{"compound": "MoAl₂O₆", "space_group": "P3̄1m", "method": "PBEsol0", "theoretical lowest direct band-gap energy E_dir [eV]": 4.257}
{"compound": "Al6Sn5", "space_group": "R-3c", "method": "hybrid DFT (HSE06)", "theoretical lowest direct band-gap energy E_dir [eV]": 0.557, "hole conductivity effective mass (directional harmonic mean) [m₀]": 0.098}
{"compound": "CoZnKH₆", "space_group": "P312", "system": "at 10 GPa", "method": "SCAN0", "theoretical lowest direct band-gap energy E_dir [eV]": 5.224}
{"compound": "AsSeI", "space_group": "P1̄", "system": "on the lattice of AsSI", "method": "AK13", "theoretical lowest direct band-gap energy E_dir [eV]": 1.304}
{"compound": "Pb2GeO4", "space_group": "I4/mmm", "method": "hybrid DFT (HSE06)", "theoretical lowest direct band-gap energy E_dir [eV]": 3.423, "50th-percentile optical transition energy [eV]": 7.470}
{"compound": "In₂SeS", "space_group": "Cm", "method": "r2SCAN+D3(BJ)", "theoretical lowest direct band-gap energy E_dir [eV]": 1.819}
{"compound": "Pb₄SbAsBr₂", "space_group": "I4̄m2", "system": "+4.5% biaxial strain in the (001) plane, other dimensions held", "method": "hybrid DFT (HSE06)", "theoretical lowest direct band-gap energy E_dir [eV]": 0.427}
{"compound": "B₂Al₄As₅P", "space_group": "P3m1", "method": "WC", "theoretical lowest direct band-gap energy E_dir [eV]": 0.265}
{"compound": "wolframite indium orthoniobate", "system": "+1% biaxial strain in the (001) plane", "method": "hybrid DFT (HSE06)", "theoretical lowest direct band-gap energy E_dir [eV]": 4.974, "E(ε) − E(0) [meV/atom]": 1.659, "direction-averaged in-plane stress σ_ip (positive for tension) [GPa]": 2.813}
{"compound": "thortveitite-type indium digermanate", "system": "-1.2% biaxial strain in the (100) plane", "method": "PBE0-1/3", "theoretical lowest direct band-gap energy E_dir [eV]": 5.553, "expt.": "unstrained In2Ge2O7 (C2/m): band gap 4.43 eV"}
{"compound": "CdPb₄S₅", "space_group": "R3̄m", "method": "hybrid DFT (HSE06)", "theoretical lowest direct band-gap energy E_dir [eV]": 1.081}
{"compound": "AlWO₄", "space_group": "C2/m", "system": "+2.4% biaxial strain in the (001) plane, other dimensions held", "method": "DFT (r2SCAN)", "theoretical lowest direct band-gap energy E_dir [eV]": 1.426}
{"compound": "HgMg₃S₄", "space_group": "P4̄3m", "method": "hybrid DFT (HSE06)", "theoretical lowest direct band-gap energy E_dir [eV]": 3.009, "hole conductivity effective mass (directional harmonic mean) [m₀]": 0.567}
{"compound": "C6H14N4O4S2", "space_group": "P-1", "method": "vdW-DF3-opt2", "theoretical lowest direct band-gap energy E_dir [eV]": 2.345}
{"compound": "Sr2SiH8", "space_group": "C2/m", "method": "DFT-PBEsol", "theoretical lowest direct band-gap energy E_dir [eV]": 2.564}
{"compound": "Sr2Cu2O5", "space_group": "Pbam", "method": "hybrid DFT (HSE06)", "remark": "doubtful", "theoretical lowest direct band-gap energy E_dir [eV]": 0.753}